At the HSE06 level, Au3 In1 Mg4 (space group No. 123) (remark: doubtful: it includes the strain energy of another functional's geometry) shows a formation energy of -0.46 eV per atom.

According to SOGGA11, Ta2 Ti1 W8 (space group No. 12) (remark: doubtful: it includes the strain energy of another functional's geometry) has a formation energy of -0.06 eV per atom.

At the PET-OMat-S (machine-learned potential) level, Au2 B1 Co1 Mg1 (space group No. 123) shows a formation energy of -0.04 eV per atom.

At the HSE06 level, Sc3CAs (space group Cmcm) shows a formation energy of -1.03 eV per atom.